Computed values

AgPuTiS4 (Imma) | r2SCAN meta-GGA | mean Bader effective charge QB of Ag 0.50 e | mean Bader effective charge QB of Pu 1.86 e | mean Bader effective charge QB of Ti 1.84 e | mean Bader effective charge QB of S -1.05 e
CaBaF5 (Pmmm) | r2SCAN meta-GGA | resistivity–mean free path product along the worst axis 202 ×10⁻¹⁶ Ω m² | current spin polarisation P -100 %